When the (010) surface of Fe2P2O7 (space group C2/m) (8.0 Å film) is calculated with r2SCAN+rVV10, the maximum local spin moment is 3.450 μB. We ran r2SCAN on the point defect Hf_W in rhombohedral Mo2W2Ta (space group R-3m) (1 out of 14) and found that its unit-cell parameter a is 4.521 Å, its c is 13.77 Å, its avg. dopant–NN distance (8 neighbors) is 2.802 Å and its per-atom volume change ΔV/V_0 is 0.662 %. We ran HSE03 on the (11-20) face of trigonal AlCo (space group P3m1) (4.0 Å thin film) and found that its D(E) averaged from about 0.2 eV below to about 0.2 eV above E_F is 0.219 states/eV per atom, its DOS spin polarization near E_F is 4.88 % and its maximum local spin moment is 2.068 μB. When the point defect Ni_Ir (next to 12 Ir) in hexagonal IrRu (space group P-6m2) (6.25% Ni doping) is calculated with r2SCAN, the unit-cell parameter a is 2.716 Å, the c is 17.24 Å, the avg. dopant–NN distance (12 neighbors) is 2.709 Å and the per-atom volume change ΔV/V_0 is -0.686 %. When the (110) face of double perovskite CaBa2TeO6 (8.9 Å thin film) is calculated with HISS+SOC, the valence band maximum below the vacuum level is 7.0 eV. We ran r2SCAN on the (11-20) face of rhombohedral Ni5PtCo (space group R3m) (3.8 Å thin film) and found that its D(E) averaged from about 0.2 eV below to about 0.2 eV above E_F is 1.006 states/eV per atom, its DOS spin polarization near E_F is -66.02 % and its maximum local spin moment is 2.098 μB. We ran HSE06+D3(BJ) on monoclinic SnV2ZrSe8 (space group C2) (remark: doubtful: the cells may differ in a second way, such as a distortion that only some of them made, so their differences needn't come from the stated change) and found that its calculated band gap is 0.0 eV. When a neutral La-on-Ba antisite in Ba2LaRuO6 (space group P-1) (30-atom cell) is calculated with MVS (remark: not the ground state), the total spin moment m_s of the cell is 7.998 μB and the maximum local spin moment is 2.001 μB. We ran PBEsol on the neutral point defect In_Sb in hexagonal InTi4SbN2 (space group P-6m2) (32-atom simulation cell) and found that its D(E) averaged from about 0.4 eV below to about 0.4 eV above E_F is 0.610 states/eV per atom. When the neutral point defect V_Te (site 1 of 2) in trigonal Sb3Te2S (space group P-3m1) (48-atom cell, chemical potentials of the pure elements) is calculated with r2SCAN+D3(BJ) (remark: doubtful), the formation energy is 1.5 eV. We ran r2SCAN on the (110) surface of TiNbV (space group P4/nmm) (8.9 Å film) and found that its specific surface energy is 2.2 J/m2. We ran r2SCAN+D3(BJ)-ATM on the point defect Mo_Sn in orthorhombic SnSrO3 (space group Imma) (1 out of 8) (remark: doubtful: differences from other cells or methods may come from unequal k-meshes, smearings or other settings) and found that its maximum local spin moment is 1.227 μB. We ran MGGAC on ScCr2AlO6 (space group R3) and found that its maximum local spin moment is 2.876 μB. When the (10-10) surface of YScPt (space group P-62m) (12.2 Å film) is calculated with r2SCAN+SOC, the calculated band gap is 0.0 eV. When trigonal Rh2SrO6 (space group P-31m) is calculated with MACE-MPA-0 (machine-learned potential), the G_H is 31.20 GPa, the modulus of elasticity (Hill average) is 82.98 GPa, the elastic stiffness coefficient c11 is 166.8 GPa, the elastic stiffness coefficient c12 is 79.22 GPa, the elastic stiffness coefficient c13 is 49.97 GPa and the elastic stiffness coefficient c33 is 89.95 GPa. When GaAl3P2As2 (space group Amm2) is calculated with PBEsol, the bulk elastic modulus is 79 GPa. We ran SevenNet-l3i5 (machine-learned potential) on the point defect Zr_Sr in trigonal CaSrGe (space group P31m) (1 out of 9) and found that its substitutional energy is 1.1 eV. When orthorhombic Cd6Pb2Se4TeS3 (space group Fmm2) is calculated with r2SCAN (remark: doubtful), the reciprocal of the direction-averaged inverse hole effective mass is 1.416 mₑ. We ran PBEsol on the (11-20) face of trigonal GeSi5C2 (space group P3m1) (8.4 Å thin film) and found that its workfunction is 4.6 eV. We ran r2SCAN on the point defect Ag_Bi in A15 BiNb3 (1 out of 8) and found that its unit-cell parameter a is 5.340 Å, its avg. dopant–NN distance (12 neighbors) is 2.952 Å and its per-atom volume change ΔV/V_0 is -0.633 %. We ran r2SCAN+D3(BJ)-ATM on a neutral Al vacancy in Ta3AlB8 (space group P6/mmm) (48-atom cell) and found that its D(E) averaged from about 0.4 eV below to about 0.4 eV above E_F is 0.218 states/eV per atom. We ran rVV10 on a sheet of Bi2Sb3GaTe9 (space group Cm) (2 layers) (remark: doubtful: the gap is so narrow that the bands may be crossed or inverted) and found that its calculated minimum direct band gap is 0.269 eV. When the neutral point defect Y_i in tetragonal Pt2RhY (space group P4/mmm) (32-atom simulation cell) is calculated with HISS (remark: doubtful: the cell, or its vacuum, may be too small for this result), the D(E) averaged from about 0.4 eV below to about 0.4 eV above E_F is 0.529 states/eV per atom. When In substituting for W in WB (space group C2/c) (1 in 14) is calculated with GAM (remark: doubtful: it includes the strain energy of another functional's geometry), the substitutional energy is 4.7 eV. We ran PBEsol on the (001) face of orthorhombic Mo2C (space group Pnnm) (10.5 Å thin film) and found that its specific surface energy is 3.5 J/m2. We ran PBEsol on the (110) surface of Ti8Ir2Ga (space group C2/m) (8.2 Å film) and found that its specific surface energy is 2.2 J/m2. When the point defect Bi_Te in tetragonal Y2MgTe4 (space group I41/amd) (1 out of 16) is calculated with r2SCAN, the calculated maximum gap around the Fermi energy is 0.574 eV. When the (110) face of cubic GaCoRuGe (space group F-43m) (10.4 Å thin film) is calculated with r2SCAN, the D(E) averaged from about 0.2 eV below to about 0.2 eV above E_F is 0.458 states/eV per atom. When the (001) surface of CoNiSi (space group Pnma) (14.0 Å film) is calculated with r2SCAN, the specific surface energy is 2.3 J/m2. When the point defect W_Ti (next to 1 Rh and 12 Ti) in tetragonal RhTi5 (space group P4/mmm) (1 out of 20) is calculated with MS-PBEl, the D(E) averaged from about 0.4 eV below to about 0.4 eV above E_F is 1.254 states/eV per atom. When the point defect S_O (site 2 of 4) in monoclinic NbFeO4 (space group C2/m) (1 out of 24) is calculated with r2SCAN (remark: not the ground state), the total spin moment m_s of the cell is 30 μB and the maximum local spin moment is 4.028 μB. We ran r2SCAN on the point defect Sn_Mg (14-fold site) in rhombohedral CuAuRh2Mg4 (space group R-3m) (1 out of 16) and found that its unit-cell parameter a is 4.434 Å, its c is 21.80 Å, its avg. dopant–NN distance (14 neighbors) is 2.902 Å and its per-atom volume change ΔV/V_0 is 0.934 %.